DFT results

formula, symmetry, case, functional, remark, result, experiment
(100) Cr₄V₅ surface, #139, thickness t = 8.7 Å, r2SCAN+rVV10, -, surface energy 4.00 J/m2, -
ordered Fe₃Si₀.₅Ge₀.₅, #123, -, DFT-PBEsol, -, energy of mixing from Fe3Ge and Fe3Si in the Fm-3m structure 1.983 meV/atom, -
RuLaBa₂O₆, #148, "In(Ru) center, site fraction 1/4", vdW-DF2, "not the ground state; doubtful: the moment doesn't fit the electron count, so bands are partly filled on this k-mesh", calculated widest gap near the Fermi level 0.213 eV; calculated gap between filled and empty levels 0.000 eV, -
Ga₃Sr₂, #63, -, MACE-MPA-0 (machine-learned potential), -, energy of formation -0.47 eV/atom, -
HgZn2S3, Pmm2, "neutral Zn vacancy (site 2 of 3), 48-atom cell, from the pure elements", DFT (LDA), doubtful: it includes the strain energy of another functional's geometry, defect formation energy 3.86 eV, -
(001) Ti₃Ta₂C₅ surface, #71, thickness t = 7.7 Å, r2SCAN+D3(BJ)-ATM, -, work function 3.73 eV, -
Ga₃RhSc₂, #194, -, DFT-r2SCAN, -, lattice constant a 5.254 Å; lattice constant c 8.342 Å; density 6.693 g/cm³; mean distance to the nearest neighbour 2.707 Å; shortest distance between two atoms 2.589 Å, -
ordered Cs₀.₆Li₀.₄Br, #44, "Vac(Cs)⁰ center (site 2 of 2), 30-site supercell", DFT-PBEsol, doubtful: it relaxed to a cell whose proportions differ from the given one's by over 8%, net spin moment of the cell 0.657 μB; largest spin moment on one atom 0.099 μB, -
Ga₄BaO₇, #31, "Cd(Ga) center (site 1 of 2), site fraction 1/16", AM05, -, net spin moment of the cell 1 μB; largest spin moment on one atom 0.585 μB, -
ZnHg₃Cd₂S₆, #156, "As(S) center (site 5 of 6), site fraction 1/24", DFT-r2SCAN, "doubtful: the moment doesn't fit the electron count, so bands are partly filled on this k-mesh", calculated widest gap near the Fermi level 0.244 eV; calculated gap between filled and empty levels 0.000 eV, -
tavorite FeLiSO₄F, -, "Vac(S)⁰ center, relative to the pure elements, supercell of 32 atoms", r2SCAN+rVV10, doubtful: it includes the strain energy of another functional's geometry, defect formation energy 5.82 eV, -
vanadium dioxide, #87, -, DFT-HSE06, doubtful, calculated band gap 1.13 eV, "VO2 (monoclinic, P21/c): band gap 0.7 eV (low-temperature semiconducting phase)"
BiCoRbCl₆, #149, -, HISS, -, calculated band gap 5.01 eV, -
Ga5NAs4, Imm2, "neutral As-on-Ga antisite (next to 4 As), 30-atom cell", DFT-PBEsol, -, density of states within about 0.4 eV of the Fermi level 0.134 states/eV per atom, -
TaTi₃C₂, #194, "N(C) center, site fraction 1/16", DFT-PBEsol, -, substitution energy -2.35 eV, -
WSSe, Pm, "sheet, 2 layers", HSE06+D3(BJ), doubtful, electron affinity 3.70 eV, -
Sn₂TaZrS₈, #10, "Snᵢ⁰ center, 24-site supercell", SG4, -, density of states within about 0.4 eV of the Fermi level 0.292 states/eV per atom, -
(010) LiCNS surface, #62, thickness t = 7.3 Å, DFT-HSE06, "doubtful: the cells may differ in a second way, such as a distortion that only some of them made, so their differences needn't come from the stated change", calculated band gap 5.49 eV, -
Pd4Ni, I4/mmm, "(101) surface, 8.1 Å film", DFT-r2SCAN, -, mean distance to the nearest neighbour 2.600 Å; distance between the film's outermost nuclei 7.478 Å; shortest distance between two atoms 2.513 Å, -
HfPt2S6, R-3, -, r2SCAN+D3(BJ), -, calculated smallest direct gap 1.613 eV, -
Ca3AuSn3Ge2, P31m, -, DFT-HSE06, -, density of states within about 0.4 eV of the Fermi level 0.335 states/eV per atom, -
GaAl₇N₄P₄, #1, -, r2SCAN0, -, calculated band gap 1.84 eV, -
SnCu₃, -, "(001)-oriented slab, approximately 10 Å thick, with In on the outermost Sn sites", DFT-r2SCAN, -, calculated band gap 0.00 eV, -
TiNb₂SiC₄, #156, "Ta(Nb) center (site 2 of 2), site fraction 1/8", DFT-PBEsol, -, density of states within about 0.4 eV of the Fermi level 0.425 states/eV per atom, -